## hexagonal Sr3TaO5 in P63/m
r2SCAN meta-GGA results
density: 5.93 g/cm³
energy above competing phases: 61 meV/atom
cohesive energy: 6.12 eV/atom

## NiCr3O6 in Pc
r2SCAN+U results
energy of formation: -2.0 eV per atom

## trigonal NiGe3 in P-3m1
r2SCAN meta-GGA results
energy of formation: -0.1 eV per atom

## orthorhombic CaYMnFeC4 in Pmm2
r2SCAN meta-GGA results
largest atomic moment: 2.47 μB
magnetisation: 0.00 T
size of the spin polarisation at Fermi level: 0.00 %
lead of parallel spins over the best other order: -8.8 meV per magnetic atom